Calculated properties

[hybrid DFT (HSE06)] C2NbTi2 (C2/c): density of states within about 0.2 eV of the Fermi energy = 0.361 states/eV per atom
[DFT (r2SCAN)] H4NiO2Br2 (C2/m): formation energy from the elements = -1.0 eV atom⁻¹
[DFT (r2SCAN)] strontium metaniobate (Pbam) (remark: doubtful): hole eff. mass (directional harmonic avg.) = 1.702 mₑ
[DFT-PBEsol] As2AuCs4Cu (C2/m), uniaxial strain ε = -1.5% along [100] (remark: without LO-TO splitting): highest optical phonon frequency at Γ = 269 1/cm